First-principles data

When wurtzite Al0.67Sc0.33N with P on 8.33% of the anion sites (stress-free, one quasi-random Al32Sc16P4N44 cell, uniform polarization reversal through the layered hexagonal structure) is calculated with LDA (remark: the same calculation in r2SCAN+rVV10 missed its lab check; real films switch at far lower fields), the ideal coercive field from the steepest point of the switching energy profile, forward is 17.9 MV/cm and the homogeneous-switching coercive field from the path's steepest slope, backward is 17.5 MV/cm.
When the O adatom on acetylacetonate-covered Ir(111) (3.1 ligands nm⁻²) (1.61 nm² cell, acac: acetylacetonate) is calculated with rev-vdW-DF2 (remark: the layer rearranges into a lower form than its reference; the search may have missed a lower arrangement of the layer), the shortest O-Ir distance (adsorbate O, surface Ir) is 2.04 angstrom.
When the recoil ejection of F from the surface of F-substituted H:Si(100)-(2×1) (6.8 F/nm² replacing H, originally one H per dimer atom) (F recoil perpendicular to and away from the surface, outermost site, 1 F–Si surface bond, cell area 1.18 nm², 0 K) is calculated with PBEsol on r2SCAN geometries (remark: the same calculation in r2SCAN missed its lab check on differences between elements' cohesive energies), the rigid dissociation energy for loss of neutral F (no atoms relaxed) is 6.09 eV.
We ran r2SCAN+rVV10 on FE PbTiO3 (tetragonal, P4mm, (001) orientation) between the Rh-terminated faces of two RhAl(001) electrodes shorted together (16 cation planes thick, ending in TiO2 below and PbO above, CsCl-type RhAl strained to fit the film, abrupt single-domain model, polarized away from the top interface) (remark: not checked against measurements; the electrode is strained by up to 7.8%; carriers spilled into the film in r2SCAN+rVV10, so barriers and fields reflect a pinned band edge, not the interface) and found that its through-thickness electric field in the film (positive along P, negative against it) is -3.8 MV/cm.
When Sb_Sn point defect in suspended monolayer 1T-SnS2 is calculated with HSE06 (remark: a lower bound, as the guest's own compounds aren't counted; not checked against measurements), the formation energy of the neutral defect (Sn-rich, Sb from solid Sb) is 1.28 eV and the formation energy of the neutral defect (S-rich, Sb from solid Sb) is -0.08 eV.
We ran PBEsol on the band of the O-H stretch of weakly hydrogen-bonded OH bonded to two Zr (one mode per cell) at the reacting site after the step O-H* + MoO2Cl2 → O-MoO2Cl* + HCl on (-111) facet of monoclinic ZrO2 hydroxylated to 4.5 bridging OH sites per nm² (1.3 nm² surface cell) (remark: not checked against measurements; the product may have lower forms) and found that its IR intensity per cell from the dynamic dipole normal to the surface is 18 km/mol.
When the reaction OH* + BuSH → SBu* + H2O (BuSH = butanethiol) on amorphous TiO2 with 4.1 OH per nm² (1.46 nm² cell, gas at 10 Pa) is calculated with transition-state theory on r2SCAN+rVV10 (remark: this method missed its lab check on sticking probabilities; one patch of a glass that a learned potential made), the Arrhenius activation energy referenced to the adsorbed state at 250 °C is 0.26 eV, the log10(A / s⁻¹) for the reaction from the adsorbed state at 250 °C is 11.8, the log10 k_fwd (k_fwd in s⁻¹, adsorbed reactant) at 250 °C is 9.3 and the log10 of the reactive sticking coefficient at 250 °C is -2.3.
We ran transition-state theory on rev-vdW-DF2//r2SCAN+rVV10 on the reaction O-H* + MoOCl4 → O-MoOCl3* + HCl on 4H-SiC(0001), with one OH on each top Si atom (0.98 nm² cell, gas at 10 Pa) (remark: this method missed its lab check on sticking probabilities; a higher saddle may lie on the way; an electron probably moves on adsorption; on the hexagonally stacked one of this polytype's two terraces) and found that its log10 of the net turnover frequency in s⁻¹ at 150 °C, neglecting competing reactions is -9.5, its log10 of the net turnover frequency in s⁻¹ at 250 °C, neglecting competing reactions is -8.0, its log10 of the net turnover frequency in s⁻¹ at 350 °C, neglecting competing reactions is -6.9 and its log10 of the net turnover frequency in s⁻¹ at 450 °C, neglecting competing reactions is -6.2.
When the gas-phase abstraction Ir(EtCp)(cod) + OH → Ir(cyclo[CH2CH2CHCHCH2CHCHCH])(EtCp) + H2O (cod: 1,5-cyclooctadiene) is calculated with ωB97M-V//ωB97X-D3(BJ) (remark: this method missed its lab check on transition metals' reaction enthalpies), the H(products) − H(reactants) at 298 K is -105.6 kJ/mol, the molar Gibbs energy change on reaction at 100 °C and a pressure of 1 bar is -111.3 kJ/mol, the molar Gibbs energy change on reaction at 200 °C and a pressure of 1 bar is -113.2 kJ/mol, the molar Gibbs energy change on reaction at 300 °C and a pressure of 1 bar is -115.1 kJ/mol and the molar Gibbs energy change on reaction at 400 °C and a pressure of 1 bar is -117.0 kJ/mol.
When tricarbonyl(trimethylenemethane)ruthenium adsorbed on a full inhibitor layer of acetic acid (bound by AcOH + NH2* → C2H3O2* + NH3; 4.3 per nm²) on amorphous Si3N4 with 4.3 NH2 and 4.3 NH per nm² (1.16 nm² cell) is calculated with transition-state theory on ωB97M-V//r2SCAN+rVV10 (remark: not checked against measurements; one patch of a glass that a learned potential made; the slab has a lower form; with estimated vibrations), the Arrhenius activation energy E_a,des for desorption of the intact molecule, T = 250 °C is 0.61 eV, the common logarithm of k_des in s⁻¹ for the molecularly adsorbed species leaving intact at 150 °C is 10.2, the common logarithm of k_des in s⁻¹ for the molecularly adsorbed species leaving intact at 250 °C is 11.7 and the common logarithm of k_des in s⁻¹ for the molecularly adsorbed species leaving intact at 350 °C is 12.6.
We ran RPBE//rev-vdW-DF2 on the reaction HI* + O* → OH* + I* on Si-terminated hexagonal MoSi2(10-11) (remark: not checked against measurements; the surface itself rearranges) and found that its surface reaction energy ΔE, each adsorbate in its own cell is -1.08 eV.
When splitting of CH3OH* into CH3* and OH* on Al-terminated γ-TiAl(110) is calculated with rev-vdW-DF2 (remark: the program warned about an electronic state), the stretched C-O bond length in the TS geometry (bond breaking) is 2.02 angstrom, the magnitude of the TS imaginary frequency with the slab atoms held fixed is 510 1/cm, the net charge on the adsorbate at the saddle point (Bader partitioning) is -0.66 e and the zero-point energy contribution to the forward activation barrier is -0.15 eV.
When e + WSF3 → S + WF3+ + 2e (dissociative ionization, gas phase) is calculated with PBE0-D3(BJ)//ωB97X-D3(BJ) (remark: not checked against measurements; a ground state's spin is unsure), the thermochemical threshold at 0 K is 13.43 eV.
When gas-phase SnH(NH2)3 fragmentation yielding SnH(NH2)2 and NH2 is calculated with B2GP-PLYP-D3(BJ)//ωB97X-D3(BJ) (remark: not checked against measurements), the BDE at 0 K is 3.12 eV.
We ran transition-state theory on r2SCAN+rVV10 on the reaction [C5H7O2]* + RuCp2 → C5H5* + [C5H7O2]Ru(C5H5)* (RuCp2 = bis(cyclopentadienyl)ruthenium) at a full inhibitor layer of acetylacetone (enol) (bound by Hacac → C5H7O2* + ½ H2; 3.4 per nm²), less one molecule per cell, on bare TiN(100) surface (1.78 nm² periodic slab, gas held at 10 Pa) (remark: not checked against measurements; from a constrained structure, not a true saddle; the final products' energy is unknown; with estimated vibrations) and found that its log10 of the net turnover frequency in s⁻¹ at 150 °C, neglecting competing reactions is -53.3, its log10 of the net turnover frequency in s⁻¹ at 250 °C, neglecting competing reactions is -43.1 and its log10 of the net turnover frequency in s⁻¹ at 350 °C, neglecting competing reactions is -36.1.
We ran HSE06 on r2SCAN geometries on an In atom (bonded to 5 O at 2.07 to 2.32 Å) in amorphous indium gallium oxide with an atomic In:Ga ratio of 1:1 (melt-quench model no. 1, without defects) (remark: such values missed their lab check, which had only other elements; a learned potential made the glass) and found that its quadrupole coupling constant C_Q of ¹¹⁵In is 377 MHz.